Computed values

HSE06-D3(BJ)//r2SCAN+rVV10 predicts that the reaction O-BCl2* + H2O → O-BCl(OH)* + HCl (co-reactant's ligand exchange; following O-H* + BCl3 → O-BCl2* + HCl; the grafted B is bonded to two O of the surface) on hydroxylated monoclinic HfO2(-111), with 2.3 terminal OH and 2.3 bridging OH per nm² (1.31 nm² cell) (remark: not checked against measurements; the reference surface relaxed to a lower form) has an adsorption energy E_ads of the reactant (negative = exothermic) of -1.21 eV and a reaction energy ΔE at the best site sampled, with reactants and products at infinite separation of -0.18 eV.